Computed values

[a collision-limit estimate on ωB97M(2)//PBE0-D3(BJ)] gas-phase reaction MoF5(NH2) → MoF5 + NH2 (remark: not checked against measurements): log₁₀ of the upper-bound high-pressure-limit rate coefficient in s⁻¹ at 200 °C = -5.6, log₁₀ of the upper-bound high-pressure-limit rate coefficient in s⁻¹ at 300 °C = -1.3, log₁₀ of the upper-bound high-pressure-limit rate coefficient in s⁻¹ at 400 °C = 1.7
[a collision-limit estimate on ωB97M-V//PBE0-D3(BJ)] gas-phase reaction CdCl → Cd + Cl (remark: not checked against measurements; unsure, as CCSD(T) disagrees): log₁₀ of the upper-bound high-pressure-limit rate coefficient in s⁻¹ at 200 °C = -7.9, log₁₀ of the upper-bound high-pressure-limit rate coefficient in s⁻¹ at 300 °C = -4.1, log₁₀ of the upper-bound high-pressure-limit rate coefficient in s⁻¹ at 400 °C = -1.4
[a collision-limit estimate on ωB97M-V//PBE0-D3(BJ)] gas-phase reaction Mg(NMe2)2 → Mg(NMe2) + NMe2 (remark: not checked against measurements): log₁₀ of the upper-bound high-pressure-limit rate coefficient in s⁻¹ at 200 °C = -11.9, log₁₀ of the upper-bound high-pressure-limit rate coefficient in s⁻¹ at 300 °C = -6.4, log₁₀ of the upper-bound high-pressure-limit rate coefficient in s⁻¹ at 400 °C = -2.6
[a collision-limit estimate on ωB97M-V//PBE0-D3(BJ)] the gas-phase reaction GeH3(NHtBu) → GeH3 + NHtBu (remark: not checked against measurements): log₁₀ of the upper-bound high-pressure-limit rate coefficient in s⁻¹ at 200 °C = -16.5, log₁₀ of the upper-bound high-pressure-limit rate coefficient in s⁻¹ at 300 °C = -10.3, log₁₀ of the upper-bound high-pressure-limit rate coefficient in s⁻¹ at 400 °C = -6.0
[a collision-limit estimate on r2SCAN-D4//PBE0-D3(BJ)] the gas-phase reaction SnMe3(NH2) → SnMe3 + NH2 (remark: not checked against measurements): log₁₀ of the upper-bound high-pressure-limit rate coefficient in s⁻¹ at 200 °C = -15.5, log₁₀ of the upper-bound high-pressure-limit rate coefficient in s⁻¹ at 300 °C = -9.7, log₁₀ of the upper-bound high-pressure-limit rate coefficient in s⁻¹ at 400 °C = -5.7
[a collision-limit estimate on ωB97M-V//PBE0-D3(BJ)] the gas-phase reaction SeCl(OEt) → SeCl + OEt (remark: not checked against measurements): log₁₀ of the upper-bound high-pressure-limit rate coefficient in s⁻¹ at 200 °C = -6.1, log₁₀ of the upper-bound high-pressure-limit rate coefficient in s⁻¹ at 300 °C = -1.8, log₁₀ of the upper-bound high-pressure-limit rate coefficient in s⁻¹ at 400 °C = 1.2
[a collision-limit estimate on PBE0-D3(BJ)] gas-phase reaction VCl3(NH2) → VCl3 + NH2 (remark: not checked against measurements): log₁₀ of the upper-bound high-pressure-limit rate coefficient in s⁻¹ at 200 °C = -12.6, log₁₀ of the upper-bound high-pressure-limit rate coefficient in s⁻¹ at 300 °C = -7.3, log₁₀ of the upper-bound high-pressure-limit rate coefficient in s⁻¹ at 400 °C = -3.7
[a collision-limit estimate on ωB97M(2)//PBE0-D3(BJ)] gas-phase reaction Sb(iBu)Cl2 → SbCl2 + iBu (remark: not checked against measurements): log₁₀ of the upper-bound high-pressure-limit rate coefficient in s⁻¹ at 200 °C = -7.6, log₁₀ of the upper-bound high-pressure-limit rate coefficient in s⁻¹ at 300 °C = -2.8, log₁₀ of the upper-bound high-pressure-limit rate coefficient in s⁻¹ at 400 °C = 0.6
[a collision-limit estimate on CCSD(T)//PBE0-D3(BJ)] the gas-phase reaction AsCl2(OiPr) → AsCl2 + OiPr (remark: not checked against measurements): log₁₀ of the upper-bound high-pressure-limit rate coefficient in s⁻¹ at 200 °C = -15.8, log₁₀ of the upper-bound high-pressure-limit rate coefficient in s⁻¹ at 300 °C = -9.5, log₁₀ of the upper-bound high-pressure-limit rate coefficient in s⁻¹ at 400 °C = -5.2
[a collision-limit estimate on r2SCAN-D4//PBE0-D3(BJ)] gas-phase reaction [Zn(OiPr)2]2 → 2 Zn(OiPr)2 (remark: not checked against measurements): log₁₀ of the upper-bound high-pressure-limit rate coefficient in s⁻¹ at 200 °C = 1.4, log₁₀ of the upper-bound high-pressure-limit rate coefficient in s⁻¹ at 300 °C = 4.7, log₁₀ of the upper-bound high-pressure-limit rate coefficient in s⁻¹ at 400 °C = 7.0
[a collision-limit estimate on ωB97M-V//PBE0-D3(BJ)] the gas-phase reaction PH2I → PH2 + I (remark: not checked against measurements): log₁₀ of the upper-bound high-pressure-limit rate coefficient in s⁻¹ at 200 °C = -6.5, log₁₀ of the upper-bound high-pressure-limit rate coefficient in s⁻¹ at 300 °C = -2.6, log₁₀ of the upper-bound high-pressure-limit rate coefficient in s⁻¹ at 400 °C = 0.1
[a collision-limit estimate on r2SCAN-D4//PBE0-D3(BJ)] gas-phase reaction SeCl → Se + Cl (remark: not checked against measurements): log₁₀ of the upper-bound high-pressure-limit rate coefficient in s⁻¹ at 200 °C = -15.5, log₁₀ of the upper-bound high-pressure-limit rate coefficient in s⁻¹ at 300 °C = -10.2, log₁₀ of the upper-bound high-pressure-limit rate coefficient in s⁻¹ at 400 °C = -6.5